Calculated properties

| Compound | System | Theory | Strain-induced change in total energy [meV atom⁻¹] | Average in-plane stress (tensile positive) [GPa] |
|---|---|---|---|---|
| tetragonal potassium hexabromostannate(IV) | -1.2% biaxial strain in the (001) plane | PBE+D3 | 0.569 | -0.222 |